Calculations on PbF$_{4}$ (C2/c, monoclinic) with DFT-LDA yield a calculated band gap of 1.6 eV.